DFT results

Mo(CO)6 adsorbed on a full inhibitor layer of CF3COOH (bound by CF3COOH + OH* → C2O2F3* + H2O; 3.4 per nm²) on amorphous SiO2 with 4.1 OH per nm² (1.45 nm² cell) was studied in rev-vdW-DF2//r2SCAN+rVV10 (remark: not checked against measurements; one patch of a glass that a learned potential made; the slab has a lower form), where its E_ads of the molecule (negative = bound) equals -0.44 eV.

HfCl4 adsorbed on a full inhibitor layer of diethyl disulfide (bound by Et2S2 → 2 C2H5S*; 2.7 per nm²) on clean tungsten (110) surface (1.48 nm² cell) was studied in r2SCAN+rVV10 (remark: not checked against measurements), where its E_ads of the molecule (negative = bound) equals -0.45 eV.